Calculations on the (110) surface of Fr2RbLuF6 in Fm-3m (13.6 Å film) with r2SCAN+D3(BJ)-ATM yield an ionization potential of 6.44 eV.